## Au/Zn(0001) (single adatom, B step, triangular microfacet)
transition-state theory on PBEsol with r²SCAN+rVV10's prefactor results
remark: the same calculation in r2SCAN+rVV10 missed its lab check on barriers; the adatom is metastable, as it's lower once it enters or rearranges the surface; the prefactor is assumed, and may be tenfold off; only a scale, as the barrier is under 3 kT
step-edge exchange rate per path for adatom descent at 25 °C: 6.4e+11 s⁻¹
step-edge exchange rate per path for adatom descent at 100 °C: 7.4e+11 s⁻¹
step-edge exchange rate per path for adatom descent at 250 °C: 8.6e+11 s⁻¹
step-edge exchange rate per path for adatom descent at 400 °C: 9.4e+11 s⁻¹

## amorphous InGaZnO_x (In/Ga/Zn molar ratio 2/1/3), O atom (bonded to 1 In and 2 Zn; to 2 In and 2 Zn without the defect; 2.39 Å from the defect) at an O vacancy holding two H (charge +2; as one H on metal and a hydroxyl; the missing O was bonded to 4 In; nearest metals In at 2.2 Å, In at 2.2 Å, In at 2.5 Å, Zn at 3.0 Å and In at 3.1 Å)
r2SCAN results
remark: such values missed their lab check; a learned potential made the glass; includes a lasting rearrangement of the glass
C_Q (e²qQ/h) of ¹⁷O: 4.32 MHz
asymmetry parameter η of the electric field gradient tensor: 0.69

## reaction Ru(C6H6)(chd)(g) + 12 NH3(g) → Ru(s) + 12 HCN(g) + 19 H2(g), chd: 1,3-cyclohexadiene
ωB97M(2) with measured sublimation enthalpies results
remark: the same calculation in ωB97M-V missed its lab check
reaction enthalpy at 298 K: 20.46 eV

## an N vacancy with added F near the interface of Al2O3 on Al0.25Ga0.75N(0001), 1.5 Å into the Al0.25Ga0.75N from interface 1, the Ga face, (0001), of Al0.25Ga0.75N against Al2O3
TASK results
remark: one site in one model; a metastable level in HSE06; the same calculation in HSE06 missed its lab check
+2/+1 trap level above the Al0.25Ga0.75N valence band edge: 2.59 eV
+1/0 trap level above the Al0.25Ga0.75N valence band edge: 1.82 eV